{"compound": "gaseous dmbd", "system": "10 Pa in 100 Pa of N2, dmbd: 2,3-dimethylbutadiene", "method": "unimolecular rate theory on CCSD(T)//PBE0-D3(BJ)", "remark": "the same calculation in ωB97M-V missed its lab check on main-group rates; faster routes may be missing", "log10 of the upper-bound overall first-order rate of one-step unimolecular decomposition in s⁻¹ at 100 °C": -33.8, "log10 of the upper-bound overall first-order rate of one-step unimolecular decomposition in s⁻¹ at 200 °C": -22.4, "log10 of the upper-bound overall first-order rate of one-step unimolecular decomposition in s⁻¹ at 300 °C": -15.0, "log10 of the upper-bound overall first-order rate of one-step unimolecular decomposition in s⁻¹ at 400 °C": -9.8, "temperature where the upper bound to the summed rate of one-step unimolecular decomposition pathways equals 0.01 s⁻¹ [°C]": 635}
{"compound": "gaseous C6H6", "system": "10 Pa in 100 Pa of N2", "method": "unimolecular rate theory on ωB97M-V//PBE0-D3(BJ)", "remark": "this method missed its lab check on main-group rates; faster routes may be missing", "log10 of the upper-bound overall first-order rate of one-step unimolecular decomposition in s⁻¹ at 100 °C": -48.7, "log10 of the upper-bound overall first-order rate of one-step unimolecular decomposition in s⁻¹ at 200 °C": -34.6, "log10 of the upper-bound overall first-order rate of one-step unimolecular decomposition in s⁻¹ at 300 °C": -25.5, "log10 of the upper-bound overall first-order rate of one-step unimolecular decomposition in s⁻¹ at 400 °C": -19.0}
{"compound": "gaseous Ti(CH3)Cl3", "system": "10 Pa partial pressure, N₂ buffer gas at 100 Pa", "method": "unimolecular rate theory on ωB97M-V//PBE0-D3(BJ)", "remark": "this method missed its lab check on main-group rates", "log10 of the upper-bound overall first-order rate of one-step unimolecular decomposition in s⁻¹ at 100 °C": -11.1, "log10 of the upper-bound overall first-order rate of one-step unimolecular decomposition in s⁻¹ at 200 °C": -5.4, "log10 of the upper-bound overall first-order rate of one-step unimolecular decomposition in s⁻¹ at 300 °C": -1.9, "log10 of the upper-bound overall first-order rate of one-step unimolecular decomposition in s⁻¹ at 400 °C": 0.3, "temperature where the upper bound to the summed rate of one-step unimolecular decomposition pathways equals 0.01 s⁻¹ [°C]": 295}
{"compound": "gaseous Rh(EtCp)(cod)", "system": "10 Pa in 100 Pa of N2, cod: 1,5-cyclooctadiene", "method": "unimolecular rate theory on r²SCAN-D4//PBE0-D3(BJ)", "remark": "the same calculation in ωB97M-V missed its lab check on main-group rates; faster routes may be missing; the fastest channel needs a change of spin, so may be far slower", "log10 of the upper-bound overall first-order rate of one-step unimolecular decomposition in s⁻¹ at 100 °C": -21.5, "log10 of the upper-bound overall first-order rate of one-step unimolecular decomposition in s⁻¹ at 200 °C": -12.9, "log10 of the upper-bound overall first-order rate of one-step unimolecular decomposition in s⁻¹ at 300 °C": -7.2, "log10 of the upper-bound overall first-order rate of one-step unimolecular decomposition in s⁻¹ at 400 °C": -3.3, "temperature where the upper bound to the summed rate of one-step unimolecular decomposition pathways equals 0.01 s⁻¹ [°C]": 440}
{"compound": "gaseous Hhfac", "system": "10 Pa in 100 Pa of N2, Hhfac: hexafluoroacetylacetone (enol), hfac: hexafluoroacetylacetonate", "method": "unimolecular rate theory on ωB97M(2)//PBE0-D3(BJ)", "remark": "the same calculation in ωB97M-V missed its lab check on main-group rates; faster routes may be missing", "log10 of the upper-bound overall first-order rate of one-step unimolecular decomposition in s⁻¹ at 100 °C": -32.3, "log10 of the upper-bound overall first-order rate of one-step unimolecular decomposition in s⁻¹ at 200 °C": -21.0, "log10 of the upper-bound overall first-order rate of one-step unimolecular decomposition in s⁻¹ at 300 °C": -13.7, "log10 of the upper-bound overall first-order rate of one-step unimolecular decomposition in s⁻¹ at 400 °C": -8.5, "temperature where the upper bound to the summed rate of one-step unimolecular decomposition pathways equals 0.01 s⁻¹ [°C]": 590}
{"compound": "gaseous Ni(tmeda)Cl2", "system": "10 Pa in 100 Pa of N2, tmeda: tetramethylethylenediamine", "method": "unimolecular rate theory on CCSD(T)//PBE0-D3(BJ)", "remark": "the same calculation in ωB97M-V missed its lab check on main-group rates; the program warned about an electronic state", "log10 of the upper-bound overall first-order rate of one-step unimolecular decomposition in s⁻¹ at 100 °C": -17.1, "log10 of the upper-bound overall first-order rate of one-step unimolecular decomposition in s⁻¹ at 200 °C": -10.6, "log10 of the upper-bound overall first-order rate of one-step unimolecular decomposition in s⁻¹ at 300 °C": -5.9, "log10 of the upper-bound overall first-order rate of one-step unimolecular decomposition in s⁻¹ at 400 °C": -2.3, "temperature where the upper bound to the summed rate of one-step unimolecular decomposition pathways equals 0.01 s⁻¹ [°C]": 410}
{"compound": "gaseous CoF2", "system": "10 Pa partial pressure, N₂ buffer gas at 100 Pa", "method": "unimolecular rate theory on CCSD(T)//PBE0-D3(BJ)", "remark": "the same calculation in ωB97M-V missed its lab check on main-group rates; the program warned about an electronic state; a large T1 diagnostic", "log10 of the upper-bound overall first-order rate of one-step unimolecular decomposition in s⁻¹ at 100 °C": -62.6, "log10 of the upper-bound overall first-order rate of one-step unimolecular decomposition in s⁻¹ at 200 °C": -47.0, "log10 of the upper-bound overall first-order rate of one-step unimolecular decomposition in s⁻¹ at 300 °C": -37.0, "log10 of the upper-bound overall first-order rate of one-step unimolecular decomposition in s⁻¹ at 400 °C": -29.9}
{"compound": "gaseous Pt(CH3)2(cod)", "system": "10 Pa in 100 Pa of N2, cod: 1,5-cyclooctadiene", "method": "unimolecular rate theory on r²SCAN-D4//PBE0-D3(BJ)", "remark": "the same calculation in ωB97M-V missed its lab check on main-group rates; faster routes may be missing", "log10 of the upper-bound overall first-order rate of one-step unimolecular decomposition in s⁻¹ at 100 °C": -13.0, "log10 of the upper-bound overall first-order rate of one-step unimolecular decomposition in s⁻¹ at 200 °C": -6.0, "log10 of the upper-bound overall first-order rate of one-step unimolecular decomposition in s⁻¹ at 300 °C": -1.4, "log10 of the upper-bound overall first-order rate of one-step unimolecular decomposition in s⁻¹ at 400 °C": 1.7, "temperature where the upper bound to the summed rate of one-step unimolecular decomposition pathways equals 0.01 s⁻¹ [°C]": 285}